With LDA, we obtain for a two-dimensional crystal of Zr₂TiS₆ (C2/m, no. 12) (2 layers) an ionization potential of 6.4 eV.
Calculations on the (001) face of CoNi₂ (I4₁/amd, no. 141) (5.2 Å film) with BEEF-vdW yield a work function of 4.9 eV.
With r²SCAN, we obtain for the (010) face of NbW₄Mo (Amm2, no. 38) (7.9 Å film) a work function of 4.0 eV.
With SOGGA, we obtain for Fe substituting for Sn in CsRbSnI6 (F-43m) (1 in 4) (remark: doubtful: the moment doesn't fit the electron count, so bands are partly filled on this k-mesh) a calculated gap between filled and empty levels of 0.000 eV.
Calculations on In₄GaTe₃Se₂ (R3m, no. 160) with GGA-PBEsol yield a lattice constant a of 4.215 Å, a lattice constant c of 51.51 Å, a density of 6.725 g/cm³, a mean distance to the nearest neighbour of 2.940 Å and a shortest distance between two atoms of 2.854 Å.
With N12, we obtain for the (100) face of Ag₂CdGeS₄ (I4̄2m, no. 121) (13.9 Å film) an ionization potential of 6.0 eV.
With r2SCAN+SOC, we obtain for tungsten replacing tantalum in K₃ScTa₂O₉ (P3̄m1, no. 164) (1 in 6) a density of states within about 0.4 eV of the Fermi level of 0.501 states/eV per atom.
Calculations on A15 trivanadium silicide (Pm3̄n, no. 223) with r2SCAN+SOC yield a density of states within about 0.4 eV of the Fermi level of 1.183 states/eV per atom.
With r²SCAN, we obtain for Fr₂HCl (R3̄m, no. 166) a mean electron mass of 0.46 electron masses.
Calculations on rhenium replacing hafnium in dihafnium sulfide (Hf₂S) (P6₃/mmc, no. 194) (1 in 16) with OFR2 yield a density of states within about 0.4 eV of the Fermi level of 0.342 states/eV per atom.
With r²SCAN, we obtain for Cr₃Mn₄ (I4/mmm, no. 139) a density of states within about 0.2 eV of the Fermi level of 1.070 states/eV per atom.
With r²SCAN, we obtain for K₂NaCuF₆ (Fm3̄m, no. 225) (remark: not the ground state) a volume of 14 Å³ per atom.
With r2SCAN+SOC, we obtain for lithium replacing palladium (site 1 of 5) in Pd₇Ag₅ (Pmm2, no. 25) (1 in 21) (remark: doubtful: it includes the strain energy of another functional's geometry) a substitution energy of -0.8 eV.
With HSE, we obtain for In₂Ga₂S₃Se₃ (R3, no. 146) a calculated widest gap near the Fermi level of 0.392 eV and a calculated gap between filled and empty levels of 0.392 eV.
Calculations on niobium replacing bismuth in rhombohedral BFO (R3c, no. 161) (1 in 8) with r²SCAN (remark: doubtful) yield a substitution energy of -2.5 eV.
Calculations on a (101) film of Pd2AgCu3 (about 8 Å thick ({310} on the underlying cubic axes), with Au for the outermost Cu) with GGA-PBEsol yield a density of states within about 0.2 eV of the Fermi level of 0.368 states/eV per atom.
Calculations on VPtGa (I4mm, no. 107) with GGA-PBEsol yield an elastic constant C13 of 169.4 GPa, an elastic constant C33 of 252.2 GPa, an elastic constant C44 of 98.52 GPa, a Poisson's ratio (Hill average) of 0.320, a longitudinal speed of sound in a polycrystal of 5.007 km/s and a transverse speed of sound in a polycrystal of 2.575 km/s.
With r²SCAN, we obtain for Cd₂SnSe₄ (Fmm2, no. 42) a mean electron mass of 0.18 electron masses.
Calculations on niobium replacing neptunium in YNpSb₂ (P4/mmm, no. 123) (1 in 8) with GGA-PBEsol (remark: doubtful) yield a net spin moment of the cell of 27.82 μB.
With LDA, we obtain for the (010) surface of Cd2STe (Pmc21) (7.5 Å film) an electron affinity of 4.5 eV.
With r²SCAN, we obtain for Cd₂Sn₂PAs₃ (C2, no. 5) (remark: doubtful: the gap is so narrow that the bands may be crossed or inverted) a calculated band gap of 0.1 eV.
With LDA, we obtain for a sheet of BiSb3Se4Te2 (Cm) (1 layer) an ionization potential of 5.7 eV.
With r²SCAN, we obtain for lanthanum replacing barium (next to 5 Ba and 4 Ga) in Ba₄AuGa (P4/mmm, no. 123) (1 in 16) a lattice constant a of 4.066 Å, a lattice constant c of 15.46 Å, a mean distance from the doped site to its 9 nearest neighbours of 3.616 Å and a change in volume per atom of -1.962 %.
With r²SCAN, we obtain for a neutral vacant hafnium site in Hf₂RuGe₂ (P4/mbm, no. 127) (30-atom cell) a mean outward shift of the defect site's first shell of neighbours of -0.020 Å and a largest shift of a host atom of 0.255 Å.
Calculations on a sheet of SnWMoS6 with r²SCAN yield an ionization potential of 6.0 eV.
With r2SCAN+SOC, we obtain for a neutral vacant scandium site (next to 3 As and 3 S) in Sc₆As₃SeS₂ (C2/m, no. 12) (36-atom cell) a density of states within about 0.4 eV of the Fermi level of 0.316 states/eV per atom.
With HSE, we obtain for macedonite (lead titanium oxide) a calculated band gap of 2.9 eV.
Calculations on Ag₂Cr₂SiS₆ (C2/m, no. 12) with PBEsol+DMFT (remark: not the ground state) yield a largest lasting moment of a d shell in the paramagnet of 3.130 μB and a largest instantaneous moment of a d shell of 3.342 μB.
Calculations on ZnHg₇Se₄Te₄ (P3m1, no. 156) with B1WC (remark: doubtful: the run may have ended in a false, metastable or unconverged electronic or spin state) yield a calculated band gap of 0.3 eV.
With r²SCAN, we obtain for Cd substituting for Pd (next to 7 Ga, 1 Hf and 6 Pd) in HfPd3Ga2 (P-3m1) (1 in 18) a density of states within about 0.4 eV of the Fermi level of 0.428 states/eV per atom.
Calculations on a neutral Sc interstitial in Sc3IrO7 (C2221) (44-atom cell) with r²SCAN (remark: not the ground state) yield a net spin moment of the cell of 5 μB and a largest spin moment on one atom of 0.785 μB.
With GGA-PBEsol, we obtain for CsNa₂AgO₂ (Fmmm, no. 69) (remark: doubtful: it relaxed to a cell whose proportions differ from the given one's by over 8%) an onset of strong absorption (10 per μm) of 2.920 eV, a reflectance at 589 nm of 16.37 %, a refractive index at 589 nm of 2.359, an extinction coefficient at 589 nm of 0.001, a refractive index at 193 nm of 0.942 and an extinction coefficient at 193 nm of 1.006.